Calculated properties

## Y at the Σ7 (21-30)[0001] symmetric tilt grain boundary in hcp Ru, one solute atom per 0.61 nm²
PBEsol results
remark: only its sign in r2SCAN was checked against measurements; the host has moments that may be an artifact
Rice-Wang change in the work of separation per solute atom (negative if embrittling) (solute left where the cleavage finds it): -0.73 eV

## amorphous Ga-Zn-O with Ga:Zn = 1:5, Zn atom (bonded to 4 O; 3.80 Å from the defect) at an O vacancy holding one H (charge +1; as H on metal; the missing O was bonded to 2 Ga and 1 Zn; nearest metals Ga at 1.9 Å, Ga at 2.0 Å, Zn at 2.6 Å, Zn at 3.0 Å and Zn at 3.4 Å)
r²SCAN results
remark: such values missed their lab check; a learned potential made the glass
quadrupole coupling C_Q of ⁶⁷Zn: -7.9 MHz
field-gradient asymmetry η: 0.81